Computed values

bare C54-TiSi2(001), surface Ti atom (bonded to 8 Si, and to Cl of the adsorbate; level with the adsorbate-free surface's top heavy atom; one of 2 alike) beside reacted TaCl5 (split into Cl4Ta (on Si and Ti) and Cl (on Ti)), coverage 0.64 per nm²; PBEsol ΔSCF on r2SCAN+rVV10 geometries (remark: its lab check passed, but had no case like this; the thin slab distorts; the surface is metastable, as it has a lower form; other products may be lower); Ti 2p3/2 binding energy shift relative to the substrate peak: 0.55 eV
clean Ru(0001) surface, N atom (in H3N2; bonded to H and N, and to 2 Ru of the surface) of the adsorbed product of the step N2H4 → NHNH2* + H* (N2H4 dissociates at a bond to H), surface coverage 0.99 nm⁻²; RPBE ΔSCF on r2SCAN+rVV10 geometries (remark: not checked against measurements; the product may have lower forms); N 1s CLS (reference: N bonded to 2 H and N in N2H4 gas, adsorbate-free surface WF added): -1.79 eV
Si in Fd-3m, Si-site B impurity at the 90-degree Shockley partial dislocation, Burgers vector 1/6⟨112⟩, line along ⟨110⟩, glide plane (111), core structure: glide set, with the double-period reconstruction, one defect per 15.4 Å of line; DFT (r2SCAN); distance between B and its closest neighboring atom at the core, charge -1: 2.02 Å; Löwdin charge on B at the dislocation core in charge state -1: -0.81 e; distance of the lowest-energy site from the dislocation core centre, charge state -1: 4.2 Å; excess Voronoi cell volume in the defect-free core at its preferred segregation site (charge state -1): -5.9 %
shorted MIM capacitor with a wurtzite Al0.67Sc0.33N(0001) layer and SrNbO3(001) electrodes (SrO termination), 8 cation planes thick, ordered alloy with zigzag chains of the rarer cation, cubic perovskite SrNbO3 strained to fit the film, abrupt single-domain model; r2SCAN+rVV10 (remark: not checked against measurements); mean out-of-plane polar shift between the cation and anion sublattices in the bulk: 0.50 Å
ZnO in P63mc, Cu_Zn at the (10-10) IDB* inversion domain boundary, net charge -1 e; DFT (r2SCAN) (remark: the charge may not stay on the guest); QTAIM charge of Cu in the site adjacent to the fault plane: 0.68 e; nearest-neighbour distance of Cu at the site closest to the fault plane: 1.874 Å; Bader charge of Cu far from the fault: 0.87 e; dNN(Cu) far from the fault: 1.993 Å
gas-phase EI fragmentation B(OH2) + e⁻ → [H2O]⁺ + B + 2e⁻; ωB97M-V//ωB97X-D3(BJ) (remark: not checked against measurements; the neutral has a lower form); reaction threshold energy from thermochemistry at 0 K: 12.71 eV
a-SiO2 (4.1 Si-CH3/nm²), O atom (in O2; bonded to O, and to C of the surface) of reacted O2 (turned into CH3O2 (with CH3 from the slab, on Si)), surface coverage 0.69 nm⁻²; r2SCAN ΔSCF on r2SCAN+rVV10 geometries (remark: not checked against measurements; one small patch, and a learned potential made the glass; other products may be lower); initial-state contribution to the O 1s core-level shift relative to O bonded to 2 H in gas-phase H2O: 2.00 eV
dissociation of adsorbed CH3CH into adsorbed CH3C and H on Mo(110); rev-vdW-DF2; transition-state C–H bond length for the bond being broken: 1.47 Å; absolute value of the transition-state imaginary frequency, frozen slab: 803 cm⁻¹; q_Bader(ads) at the TS: -0.90 e; ZPE difference between transition state and initial state: -0.09 eV
monoclinic ZrO2 in P21/c, interstitial H next to interstitial O, charge +1, at a 3-fold site of O, C1 symmetry, local vibrational mode: the 2nd highest of 3, shared by the defect's O and H; PBEsol at r2SCAN's lattice (remark: its lab check passed, but had no case like this); ν_harm: 886 cm⁻¹
NiSi2 in Fm-3m, slip on (001) with slip vector [100], interplanar spacing at the slip plane 1.31 Å, 2% biaxial tensile strain in the slip plane; PBEsol on r2SCAN geometries (remark: not checked against measurements); unstable stacking fault energy γ_usf with in-plane relaxation also allowed: 1367 mJ/m²
CuAl2 in I4/mcm, phosphorus at an interstitial site (P_i), additional low-lying site, P located 1.54 Å from the nearest unrelaxed Al position and adjacent to 5 Al and 2 Cu, host Al relaxed away from the lattice sites; DFT (r2SCAN) (remark: not checked against measurements); ΔE without ZPE vs. the lowest-energy r2SCAN site (P next to 4 Al): 0.08 eV
dissociation of adsorbed CH2CH into adsorbed CH2C and H on Ni/Si-terminated NiSi(010) (b < a < c setting); r2SCAN+rVV10//rev-vdW-DF2 (remark: not checked against measurements); energy of reaction with all species adsorbed separately: -0.11 eV
transition state in the aqueous cleavage of the Al-N bond of [Al(OH)3-NH2]⁻ (a cluster model of AlN in an alkali) by acid hydrolysis with H3O⁺, 3 further explicit waters, etchant at 1 mol/L, hydrolysis; at this point: Al-N breaks; B3LYP-D4/C-PCM; interatomic distance r(Al-N) for the bond to the departing group: 3.046 Å; imaginary frequency (absolute value): 137 cm⁻¹
bare Cu(111), reaction [CH3O3S]* + HfCp(NMe2)3 → NMe2* + [CH3O3S]Hf(C5H5)(NMe2)2* (HfCp(NMe2)3 = (cyclopentadienyl)tris(dimethylamido)hafnium) at a full inhibitor layer of methanesulfonic acid (bound by MeSO3H → CH3SO3* + ½ H2; 5.4 per nm²), less one molecule per cell,, 1.48 nm² cell; rev-vdW-DF2//r2SCAN+rVV10 (remark: not checked against measurements; the reference layer relaxed to a lower form); reaction energy with the products still adsorbed, referenced to the separated reactants: -0.31 eV
elementary step CH2CHCC* → CHCHCC* + H* on β-Mo2N(001) (Mo/N termination); rev-vdW-DF2; transition-state C–H bond length for the bond being broken: 1.69 Å; absolute value of the transition-state imaginary frequency, frozen slab: 698 cm⁻¹; q_Bader(ads) at the TS: -1.74 e; ZPE difference between transition state and initial state: -0.13 eV
hydroxylated α-Al2O3(0001) slab carrying 15.3 bridging OH groups per square nanometer of surface, F atom (in F4Mo; bonded to Mo; accepting an H bond from O; one of 4 alike) of the adsorbed product of the step O-H* + O-MoF5* → (O)2MoF4* + HF (earlier: MoF6 binds at O-H and loses F as HF), surface coverage 0.73 nm⁻²; HSE06 ΔSCF on r2SCAN+rVV10 geometries (remark: not checked against measurements; the product may have lower forms); F 1s CLS vs. Mo-bonded F in gas-phase MoF6: -4.97 eV